First-principles data

A surface Co atom (bonded to 9 Co, and to Cl of the adsorbate; 0.1 Å above the adsorbate-free surface's top heavy atom; one of 4 alike) beside intact adsorbed WCl5 on clean Co(0001) (coverage 1.19 per nm²) was studied in RPBE ΔSCF on r2SCAN+rVV10 geometries (remark: its lab check passed, but had no case like this; its calibration, in a metal, may not carry over; about the mean of a spin-split line), where its Co 2p3/2 BE (vs. EF, one-point calibration to experiment) equals 778.05 eV.